wurtzite AlN (P63mc) by PBE => E$_{form}$ -1.41 eV/atom; vs experiment: formation enthalpy -318 kJ/mol (hexagonal, 298 K)
LiTaO3 (P4/mbm) by GW (G0W0@PBE) => calculated minimum direct band gap 3.997 eV; vs experiment: LiTaO3 (R3c): smallest direct gap 4.9 eV (298 K)
WTiN$_{2}$ (#187), P = 4 GPa by PBEsol => electronic density of states near the Fermi level (within about 0.2 eV) 0.475 states/eV per atom, mean carrier speed at the Fermi energy 2.528 10⁵ m/s
Y$_{2}$Sc$_{3}$N$_{5}$ (#139) by PBEsol0 (remark: doubtful: the step to a band edge, which was taken from another method's bands, may not hold here) => calculated E$_{g}$ 1.55 eV
Mn3Fe3GaSi (R3m) by MACE-MPA-0 (machine-learned potential) (remark: without LO-TO splitting) => top zone-centre optical mode 343 1/cm
InB$_{3}$N$_{4}$ (#160), P = 3 GPa by GFN1-xTB (tight binding) (remark: doubtful: it relaxed to a cell whose proportions differ from the given one's by over 8%) => V/N 8.9 Å³ per atom
SnZrBa$_{2}$O$_{6}$ (#123) by r2SCAN => V/N 14.5 Å³ per atom
SnZnN$_{2}$ (#187) by PBE+D3(BJ) => mean carrier speed at the Fermi energy 2.829 10⁵ m/s
SnZnO$_{3}$ (#160), (0001) in-plane biaxial strain of +2.4% by LDA => lowest q = 0 optical phonon frequency ν$_{opt}$ (minus sign if imaginary) 126.0 1/cm
Cs2AgBiBr6 (Fm-3m) by GLLB-SC => effective mass of electrons 0.29 mₑ
AlYS$_{3}$ (#74) by SevenNet-0 (machine-learned potential) => lowest q = 0 optical phonon frequency ν$_{opt}$ (minus sign if imaginary) -93.93 1/cm
AlInN$_{2}$ (#156), (0001) in-plane biaxial strain of +0.5% by PBE+D3 => calculated minimum direct band gap 0.932 eV; vs experiment: Al0.5In0.5N (alloy, wurtzite, P63mc): optical gap 2.56 eV (film, sputtered on sapphire, degenerate n-type 10^20-10^21 cm-3, Burstein-Moss shifted)
PtHfSi (#216) by PW91 => calculated minimum direct band gap 2.119 eV
TiPb$_{9}$O$_{11}$ (#75), (001) in-plane biaxial strain of -2.25% by LDA => effective mass of electrons 0.54 mₑ
Zn$_{4}$S$_{3}$Te (#8), P = 2 GPa by GLLB-SC (remark: doubtful) => reciprocal of the direction-averaged inverse hole effective mass 0.372 mₑ
Ti$_{4}$C$_{3}$N (#221), under uniaxial strain of -1.5% in the [001] direction by PBE+D2 => electronic density of states near the Fermi level (within about 0.2 eV) 0.223 states/eV per atom, E$_{strain}$ 3.725 meV per atom, uniaxial stress (tension positive) -8.052 GPa